First-principles data

Compound & Symmetry & System & Theory & Remark & Result \\
\hline
Be and Hf co-doped wurtzite GaN (8.33% and 8.33% of cation sites, respectively) & - & fully relaxed, single Ga$_{40}$Be$_4$Hf$_4$N$_{48}$ SQS & DFT-LDA & not checked against measurements & a lattice parameter 3.159 Å; lattice parameter c 5.111 Å \\
antiferrodistortive SrTiO$_3$ & - & Co dopant on a Ti site, charge -1, spin 2, about C1 symmetry, nucleus: O with 1 Co at 1.85 Å, 1 Ti at 2.05 Å and 3 Sr at 2.64 to 2.78 Å, 1.85 Å from the atom with the most spin & r²SCAN on HSE06 geometries & the ground state is unsure; some of the distortion may be the host's own; in a test radical the isotropic part was over 25% off the all-electron value & isotropic hyperfine interaction with the oxygen-17 nucleus -22.5 MHz; ¹⁷O anisotropic HFCC A$_{aniso}$ (A∥ = A$_{iso}$ + 2A_aniso) -1.38 MHz \\
amorphous form of In$_2$O$_3$ & - & O atom (bonded to 3 In; 2.36 Å from the defect) at interstitial H (charge +1; as a hydroxyl; nearest metals In at 2.5 Å, In at 2.6 Å, In at 2.6 Å, In at 3.0 Å and In at 3.4 Å) & r2SCAN meta-GGA & such values missed their lab check; a learned potential made the glass; the sign means little, as η is near 1 & nuclear quadrupole coupling constant C_Q of ¹⁷O 4.66 MHz; quadrupolar asymmetry parameter η$_Q$ 0.96 \\
amorphous In-Zn oxide (In:Zn = 1:1) & - & O atom (of those within 4 Å) whose 1s level changes most at an O vacancy holding two H (charge 0) & HSE06 on r²SCAN geometries & such values missed their lab check; a learned potential made the glass; some sites aren't minima in HSE06; some sites include a lasting rearrangement of the glass & average absolute ¹⁷O quadrupole coupling constant C_Q for 7 sites 2.78 MHz; minimum absolute nuclear quadrupole coupling constant C_Q of oxygen-17 among 7 sites 1.38 MHz; largest absolute ¹⁷O NQCC (C_Q) of 7 oxygen sites 5.38 MHz; standard deviation (1σ) of the magnitude of the ¹⁷O quadrupolar coupling constant C_Q over 7 sites 1.42 MHz \\
hydroxylated ($\bar{1}$11) surface of monoclinic HfO$_2$ with 2.3 terminal OH/nm² and 2.3 bridging OH/nm² & - & band of the Mo-Cl stretch of Cl bonded to Mo (mixed with the Hf-O stretch of O bonded to Hf and Mo; Hf-O stretch of OH bonded to two Hf; 2 modes per cell) at the reacting site after the step O-H* + MoO2Cl2 → O-MoO2Cl* + HCl, computational cell 1.3 nm² in area & rev-vdW-DF2 & not checked against measurements; the product may have lower forms; less sure, as it couples to atoms that were held & IR intensity per cell from the dynamic dipole normal to the surface 120 km/mol \\
HfSiO$_4$ & I4$_1$/amd & H-Al pair (H$_{\mathrm{i}}$–Al$_{\mathrm{Si}}$), charge -1, spin 1/2, about C1 symmetry, nucleus: O with 1 Si at 1.64 Å and 2 Hf at 2.10 to 2.32 Å, 1.92 Å from the atom with the most spin & HSE06 hybrid DFT & this charge is never the stable one & p contribution to the site's PAW-sphere spin magnetisation 0.098 electrons \\
Y-doped m-HfO$_2$ (P21/c), 6.25 cat% Y, with 1.56% compensating O vacancies & - & 0% biaxial strain relative to the polar phase's (001) plane, lowest-energy orientation for this phase, one Hf$_{30}$Y$_2$O$_{63}$ SQS cell & HSE06 on r²SCAN+rVV10 geometries & not checked against measurements & total energy relative to the ferroelectric orthorhombic (Pca2_1) film -47.0 meV per formula unit \\
amorphous Hf$_2$Si$_2$O$_5$N$_2$ network & - & one H2 molecule, lowest-energy site in one cell, centered 2.5 Å from the nearest atom of the pristine glass, shortest contact H–O 2.47 Å & rev-vdW-DF2 on r²SCAN+rVV10 geometries & not checked against measurements; a learned potential made the glass & solution energy (relative to the free gas, negative if bound) 0.08 eV \\
transition state in the aqueous cleavage of the Ge-H bond of GeH(SiH3)2-H (a cluster model of SiGe) by water (helped by H3PO4) & - & 3 further explicit waters, etchant at 1 mol/L, direct path with no adduct; at this point: Ge-O forms, Ge-H breaks and H transfer & ωB97M-V/SMD//B3LYP-D4 & - & Ge(central)–H(leaving) Wiberg index 0.35; q$_{IAO}$(central Ge) 0.29 e; leaving-hydrogen IAO charge -0.14 e; WBI of the forming Ge–O bond 0.25 \\
non-crystalline In–Ga–Zn oxide with [In]:[Ga]:[Zn] = 1:4:1 & - & Zn atom (with a share of the trapped electrons; neighbours O at 2.02, 2.04 and 2.04 Å; nearest metal In at 2.57 Å; 2.3 Å from the defect) at interstitial H (charge -1; as a hydroxyl; nearest metals Zn at 2.3 Å, Ga at 2.3 Å, In at 2.5 Å, Ga at 2.8 Å and Ga at 3.0 Å) & r²SCAN ΔSCF & not checked against measurements; a learned potential made the glass; metals trap two of the electrons, and in HSE06 such forms are almost never as stable as charge +1; without the cell's charged background, about 0.2 eV higher per unit of positive charge & zinc 2p core-level binding energy minus its mean value in the film without defects 0.08 eV \\
OH-terminated α-cristobalite SiO$_2$(101) bearing 4.9 single Si–OH groups per square nanometer & - & C atom (in C2H3Cl2HfO2; bonded to 3 H and C) of the adsorbed product of the step O-HfCl3* + AcOH → O-HfCl2(OAc)* + HCl (earlier: HfCl4 binds at O-H and loses Cl as HCl), areal coverage of 0.61 per square nanometer & r²SCAN ΔSCF on r²SCAN+rVV10 geometries & its lab check passed, but had no case like this; the product may have lower forms & E$_B$(C 1s) (adsorbate-free surface E$_{vac}$ = 0, calibrated to one experimental line) 291.32 eV \\
C & Fd-3m & Al on C's site next to a vacancy of C, net spin 0 μB at charge +1 and 1 μB at charge 0 & HISS & - & generalized coordinate change ΔQ, charge states +1/0 0.66 amu^½ Å; maximum ionic displacement between the +1 and 0 charge states 0.10 Å \\
bare (111)-oriented nickel surface & - & ordered monolayer of the thiol C12H23F3S (R-SH → RS* + ½ H2, R = 12,12,12-trifluorododecyl), coverage 3.85 molecules nm⁻², 1 per surface cell & rev-vdW-DF2 & not checked against measurements; uncertain by about 0.2 μB & m$_{spin}$(coated FM slab) − m$_{spin}$(uncoated FM slab) -0.3 μB per molecule \\
a Ga dangling bond (backed by three N) near the interface of SiO2 on the polar faces of Al0.25Ga0.75N & - & 0.6 Å into the Al0.25Ga0.75N from interface 1, the metal face, (0001), of Al0.25Ga0.75N against SiO2, total charge 0, reaction: among the atoms of Ga• + HCl, a step that breaks Ga-Cl, Ga-H, Ga-O and Cl-H and forms Al-Cl and O-H & RPBE & one path at one site in one model; may include a change elsewhere in the stack; not checked against measurements & energy difference between final and initial states, E$_f$ − E$_i$ -1.08 eV \\
aqueous conversion of [Sn(NH3)(H2O)4]²⁺ (roughly square pyramidal, singlet) to [Sn(NH3)(H2O)5]²⁺ (pentagonal pyramidal, singlet) & - & reaction balanced with liquid water & PBE0-D3(BJ)/SMD//B3LYP-D4 with no outer waters & not checked against measurements & standard free energy change ΔG° at 25 °C 6.2 kJ mol⁻¹ \\
amorphous indium-zinc oxide (1:3 In:Zn) & - & O atom (bonded to 3 In and 1 Zn; 3.11 Å from the defect) at an O vacancy (charge +2; the missing O was bonded to 1 In and 3 Zn; nearest metals Zn at 2.1 Å, Zn at 2.1 Å, In at 2.5 Å, Zn at 2.8 Å and In at 3.3 Å) & LAK on r²SCAN geometries & such values missed their lab check; a learned potential made the glass & nuclear quadrupole coupling constant C_Q of ¹⁷O 2.40 MHz \\
substitutional fluorine impurity (F_O) in amorphous In-Ga-Zn-O of composition In:Ga:Zn = 1:3:2 & - & threefold O site in the pristine host, with Ga at 1.84 Å, Zn at 1.88 Å and In at 2.22 Å & HISS & a learned potential made the glass; not checked against measurements; one site in one model & Fermi level, counted upwards from the conduction band minimum, at which the ion takes two electrons and parts into a neutral O vacancy and a distant ion (charge +1) -0.04 eV \\
bare Ru(0001) & - & ordered monolayer of the carboxylic acid C12H25NO2 (R-COOH → RCOO* + ½ H2, R = 11-aminoundecyl), 3.97 molecules per nm², 1 per cell & r²SCAN+rVV10 on rev-vdW-DF2 geometries & this kind of calculation missed its lab check; such changes were mostly too negative & WF shift vs. uncoated substrate -2.62 eV \\
amorphous form of Ga$_2$O$_3$ & - & O atom (bonded to 3 Ga; 3.12 Å from the defect) at interstitial H (charge -1; as a hydroxyl; nearest metals Ga at 2.5 Å, Ga at 2.5 Å, Ga at 2.7 Å, Ga at 2.9 Å and Ga at 3.1 Å) & LAK on r²SCAN geometries & such values missed their lab check; a learned potential made the glass; metals trap two of the electrons & nuclear quadrupole coupling constant C_Q of ¹⁷O 5.50 MHz \\
gas-phase protolysis TaH3Cp2 + HCOOH → TaH2(HCOO)Cp2 + H2 & - & - & r²SCAN-D4//ωB97X-D3(BJ) & the same calculation in ωB97M-V missed its lab check on transition metals' reaction enthalpies & molar reaction enthalpy Δ$_r$H at T = 298 K -59.1 kJ mol⁻¹ \\
clean TiN(100) slab & - & Hf atom (bonded to 10 C and 2 Cl) of intact adsorbed HfCp2Cl2, areal coverage of 0.86 per square nanometer & PBEsol ΔSCF on r²SCAN+rVV10 geometries & not checked against measurements; a charge-transfer final state, so the main line may lie higher; less sure for a transition metal in a compound & core-level Hf 4f7/2 binding-energy shift (relative to Hf bonded to 2 Cl and 10 C in gaseous HfCp2Cl2, after adding the adsorbate-free surface's work function) -3.42 eV \\
amorphous indium-gallium oxide (1:5 In:Ga) & - & O atom (neighbours Ga at 1.88 Å (which has 5 O), Ga at 1.88 Å (4 O), Ga at 2.06 Å (5 O)), non-defective cell, melt-quench realization 5, spectrum broadened by 1 eV, photon energies calibrated using the experimental ZnO peak & r²SCAN with a full core hole & not checked against measurements; a learned potential made the glass & O K-edge absorption cross section at the 1st of 3 peaks 1.36 Mb; cross section at the 2nd of 3 maxima in the O K-edge NEXAFS 0.88 Mb; σ$_{abs}$ at the 3rd of 3 O K-edge peaks 0.50 Mb \\
the gas-phase protolysis GeCl4 + H2O2 → GeCl3OOH + HCl & - & - & PW6B95-D3(BJ)//ωB97X-D3(BJ) & the same calculation in ωB97M-V missed its lab check on activation energies & enthalpic barrier at 298 K from infinitely separated reactants along the singlet reaction path 94.3 kJ mol⁻¹ \\
gas-phase reaction SiClI$_2$CH$_3$ + HI → SiClI$_3$ + CH$_4$ & - & - & transition-state theory with Eckart tunneling on ωB97M-V//ωB97X-D3(BJ) & this method missed its lab check on rates & log10 k at 100 °C (high-pressure limit, k in cm³ molecule⁻¹ s⁻¹) -44.7; log10 k at 200 °C (high-pressure limit, k in cm³ molecule⁻¹ s⁻¹) -38.3; log10 k at 300 °C (high-pressure limit, k in cm³ molecule⁻¹ s⁻¹) -34.1; log10 k at 400 °C (high-pressure limit, k in cm³ molecule⁻¹ s⁻¹) -31.1 \\
surface obtained from clean α-Al$_2$O$_3$(1$\bar{1}$02) by exchanging 0.8 O/nm² for 2 Cl apiece & - & periodic surface cell, 1.22 nm² in area & RPBE//r²SCAN+rVV10 & - & ΔV$_{vac}$ relative to the unmodified surface, referenced to the bulk-like potential in the slab interior 0.84 eV \\
ScAl$_7$N$_8$ & Cm & Ce dopant on a Sc site, ordered compound, μ$_i$ set to the pure elements & r²SCAN with HSE06 band edges & not checked against measurements & formation energy with the Fermi level at midgap 2.65 eV; preferred defect charge q with the electron chemical potential at mid-gap 1 e \\
gaseous SnMe2I2 & - & name: diiododimethyltin & G0W0@ωB97X-D3(BJ)//ωB97X-D3(BJ) & - & binding energy of occupied level 1, counted from the highest, with levels of like energy grouped 9.5 eV \\
non-crystalline In–Ga–Zn oxide with [In]:[Ga]:[Zn] = 2:3:1 & - & H atom (of a hydroxyl; nearest O at 0.974 and 2.18 Å; its O has Ga at 1.97 Å (which has 5 O), Ga at 1.97 Å (5 O)) at interstitial H (charge +1; as a hydroxyl; nearest metals Ga at 2.4 Å, Ga at 2.5 Å, Ga at 2.9 Å, Ga at 2.9 Å and In at 3.4 Å) & LAK on r²SCAN geometries & such values missed their lab check, which had only other elements; a learned potential made the glass & C_Q (e²qQ/h) of ²H 0.272 MHz; quadrupolar asymmetry parameter η$_Q$ 0.04 \\
amorphous In-Ga-Zn oxide (In:Ga:Zn = 4:1:1) & - & In atom (bonded to 5 O; 3.63 Å from the defect) at an O vacancy holding one H (charge +1; as H on metal; the missing O was bonded to 4 In; nearest metals In at 2.1 Å, In at 2.3 Å, In at 2.5 Å, In at 2.6 Å and Ga at 3.3 Å) & r2SCAN meta-GGA & not checked against measurements; a learned potential made the glass; without the cell's charged background, about 0.2 eV higher per unit of positive charge; with the core hole its sign may differ & initial-state contribution to the In 1s binding energy shift from the average over In atoms in the defect-free film -0.23 eV; In 1s binding energy shift without final-state effects, relative to the same atom in the absence of the defect 0.20 eV \\
F diffusion along the coincidence interface between Cu (111) and the N-terminated (0001) face of WC-type TaN & - & 4:3 surface unit cells, twist angle 30°, in-plane strain in TaN of -0.6% and -0.6% & DFT (PBEsol) & the same calculation in r2SCAN missed its lab check; an idealized interface & vacancy-mediated migration barrier of substitutional F on Cu sites along [$\bar{1}$01], as an F–vacancy pair 0.48 eV; vacancy-mediated migration barrier of substitutional F on Cu sites along [1$\bar{2}$1], as an F–vacancy pair 0.48 eV \\
GaAs & - & vacancy-Se pair (V$_{\mathrm{Ga}}$–Se$_{\mathrm{As}}$), charge 0, spin 1, about Cs symmetry, nucleus: As with 3 Ga at 2.44 to 2.46 Å, with the most spin, mean of 2 alike & r²SCAN on HSE06 geometries & the ground state is unsure; the isotropic part lacks core polarization; in a test radical the isotropic part was over 25% off the all-electron value & ⁷⁵As isotropic hfcc 166 MHz; axial hyperfine interaction parameter b for ⁷⁵As (where A∥ = a + 2b) 66.7 MHz \\
the aqueous cleavage of the Ge-Ge bond of GeH(GeH3)2-GeH3 (a cluster model of germanium) by water (helped by H3PO4) & - & 3 further explicit waters, etchant at 1 mol/L, an alternative to the lowest path found, dissociative path & PBE0-D3(BJ)/SMD//B3LYP-D4 & this method missed its lab check; rough, as a constrained structure stands in for a saddle; ωB97M-V's barriers for Ge and SiGe are far above those from measured etch rates & ΔG‡ at 25 °C (maximum rise in G from the reactants or any prior minimum) 178.3 kJ mol⁻¹ \\